Ag3BiS2Te2 (C2) / HSE / enthalpy of formation -0.07 eV/atom
Sc2HfAu (P4/mmm) / OFR2 / enthalpy of formation -0.38 eV/atom
Ca4Co2NiPtN4 (Fmmm) / HSE / calculated band-gap energy 0.00 eV
YNbO4 (P21/c) / HSE / calculated band-gap energy 3.57 eV; vs experiment: YNbO4 (C2/c): band gap = 4.1 eV
LiRhTe2 (P-3m1) / r²SCAN / density 6.921 g/cm3 / average nearest-neighbour interatomic distance 2.753 Å / lattice constant a 4.085 Å / lattice parameter c 6.062 Å / average distance from the Li site to its 14 nearest neighbors 3.435 Å
RbBa2O6At (R-3) / HSE / calculated Eg (direct) 3.590 eV
Ba3LaY3O9 (R3) / HSE (remark: doubtful: it includes the strain energy of another functional's geometry) / mixing energy relative to Ba3Y4O9 and Ba3La4O9 in the R3 structure 3.547 meV per atom
MgLu2Zn (Fm-3m) / HSE / C44 52.99 GPa / Poisson's ratio (Voigt–Reuss–Hill average) 0.235 / vL (polycrystal) 3.603 km s⁻¹ / shear sound speed (polycrystalline) 2.121 km s⁻¹ / Debye characteristic temperature from elastic data 243.6 K